Computed values

Crystal	System	Functional	Calculated smallest direct gap [eV]
SnAt2	sheet	sX-LDA	2.514